Simulation summary

AgCuCdSnSe<sub>2</sub>S<sub>2</sub> (C2, no. 5), periodic 1/1 multilayer by LDA -> V/N 23 Å^3/atom
SrPbH2O2ClBr (P3m1), 1 + 1 superlattice by PBEsol -> ΔH<sub>f</sub> -1.6 eV per atom
Cr<sub>2</sub>P (Fm-3m, no. 225) by r2SCAN (remark: doubtful) -> M<sub>orb</sub> for the most magnetic atomic species -0.004 μ_B
RhPt<sub>2</sub>Ga<sub>2</sub> (Cmmm, no. 65) by PBEsol+DMFT -> largest long-lived d-shell local moment in the paramagnetic state 0.003 μ_B, instantaneous d-shell moment (maximum over sites) 1.165 μ_B, quasiparticle mass enhancement factor m*/m<sub>b</sub> 1.025
La<sub>2</sub>CoNi (P-3m1, no. 164), periodic 1/1 multilayer by PBEsol -> D<sub>calc</sub> 7.626 g/cm3, average nearest-neighbour interatomic distance 2.660 Å, length of lattice vector a 4.493 Å, lattice constant c 4.925 Å, average distance between Co and its 2 nearest neighbours 2.463 Å, average distance between Ni and its 2 nearest neighbours 2.463 Å
D019 Ti<sub>3</sub>Sn (P6<sub>3</sub>/mmc, no. 194) by PBEsol -> ΔH<sub>f</sub> -0.4 eV per atom
Rh3Sn (Pm-3m) by PET-OMAD-S (machine-learned potential) -> v<sub>L</sub> (polycrystal) 5.349 km/s, S-wave velocity of the polycrystalline material 2.767 km/s, Debye characteristic temperature from elastic data 375.0 K
Cs2PdBiSb (Amm2), 1 + 1 superlattice by SevenNet-0+D3(BJ) (machine-learned potential) -> ΔH<sub>f</sub> -0.4 eV per atom